[r²SCAN] TiNb2Mo(110) surface in Fm-3m, d_slab = 6.8 Å: surface energy = 2.3 J/m²
[MACE-MPA-0 (machine-learned potential)] CrIr4 in I4/m: energy of formation = -0.1 eV per atom
[GGA-PBEsol] Mg3BN3 in P63/mmc, Pd substituting for Mg (3-fold site), 1 in 24 (remark: doubtful): net spin moment of the cell = 0.125 μB, largest spin moment on one atom = 0.051 μB
[SevenNet-0 (machine-learned potential)] CoCu2 in P2/m: volume = 12 Å³ per atom
[HSE] β-W, substitutional Ti (14-fold site), 3.12% Ti doping: density of states within about 0.4 eV of the Fermi level = 0.336 states/eV per atom
[HSE] Ca2YCu2 in P4/mbm: density of states within about 0.4 eV of the Fermi level = 0.572 states/eV per atom
[HSE] RbLaS2(11-20) surface in R-3m, d_slab = 4.3 Å: surface energy = 0.5 J/m²
[vdW-DF3-opt2] Ba2AuSe in Cmcm (remark: doubtful: it includes the strain energy of another functional's geometry): energy of formation = -1.4 eV per atom
[MACE-MPA-0 (machine-learned potential)] TaW3N4 in C2: shear modulus (Hill average) = 130.2 GPa, Young's modulus (Hill average) = 347.0 GPa, highest zone-centre vibration of the computed cell = 441.2 cm⁻¹, energy of mixing from WN and TaN in the I41md structure = 1.736 meV/atom, Poisson's ratio (Hill average) = 0.332, longitudinal speed of sound in a polycrystal = 5.716 km/s
[PET-OMat-S (machine-learned potential)] chalcopyrite ZnSnAs2 in I-42d, Zn-site Ga, site fraction 1/8: substitution energy = 0.1 eV
[HSE] Ti4Zr2C5 in R-3m, neutral Ti self-interstitial, 33 atoms per supercell: density of states within about 0.4 eV of the Fermi level = 0.391 states/eV per atom
[PBEsol+U] stannite Cu2CdSnTe4, Cu-site Mn, 25% Mn doping (remark: doubtful: the moment doesn't fit the electron count, so bands are partly filled on this k-mesh): calculated widest gap near the Fermi level = 0.351 eV, calculated gap between filled and empty levels = 0.000 eV
[rev-vdW-DF2] HfZr2PtSe8 in P2/m: calculated widest gap near the Fermi level = 0.292 eV, calculated gap between filled and empty levels = 0.292 eV
[BEEF-vdW] Sr2Ag4Te3S in Amm2: calculated band gap = 0.6 eV
[HSE] TiSb4 in Cmmm: volume = 26 Å³ per atom
[AM05] RbGeO6I in P312, neutral Rb self-interstitial, 27-atom supercell, referenced to the pure elements (remark: doubtful: it includes the strain energy of another functional's geometry): defect formation energy = -0.7 eV
[HSE12s] ZrAuIn in F-43m, (110) surface, 11.3 Å film: calculated band gap = 0.0 eV
[SevenNet-l3i5+D3(BJ) (machine-learned potential)] PbZr3O7 in P2_1/m: volume = 15 Å³ per atom
[HSE12s] MgGa3 in Pm-3m (remark: doubtful): density of states within about 0.4 eV of the Fermi level = 0.343 states/eV per atom
[MS-PBEl] ScIn2CrS6 in R3: largest spin moment on one atom = 2.925 μB
[r2SCAN+SOC] Ti3In in Pm-3m, (111) surface, 11.9 Å film: work function = 4.3 eV
[r2SCAN+SOC] Ta4WRu(110) surface in P4/mmm, d_slab = 6.8 Å (remark: doubtful: it includes the strain energy of another functional's geometry): surface energy = 3.0 J/m²
[r²SCAN] Mn3P, (001) surface slab, thickness: approx. 9 Å (remark: not the ground state): net moment = 2.2 μB per atom
[GGA-PBEsol] Sr2AgZn in P4/mmm, neutral Ag vacancy, 32-atom cell: density of states within about 0.4 eV of the Fermi level = 0.735 states/eV per atom